rev-vdW-DF2 predicts that solid Ta(C5Me5)(CH2tBu)2(NtBu) (CH2tBu has SMILES CC(C)(C)[CH2-]) (molecular solid, P21/c, 4 f.u. per primitive cell) has a mean Ta-N bond length of 1.804 angstrom, a mean Ta-C bond length of 2.412 angstrom, a min. intermol. C-H dist. of 2.73 angstrom, a min. intermol. H-H dist. of 2.20 angstrom and a min. intermol. C-C dist. of 3.45 angstrom.
rev-vdW-DF2 gives solid Ta(C19H33N3)(NMe2)3 (C19H33N3 has SMILES C1CCC(N=C([N-]C2CCCCC2)[N-]C2CCCCC2)CC1) (molecular solid, P-1, 2 f.u. per primitive cell) a mean Ta-N bond length of 2.038 angstrom, a min. intermol. C-H dist. of 2.52 angstrom, a min. intermol. H-H dist. of 2.08 angstrom and a min. intermol. N-H dist. of 2.67 angstrom.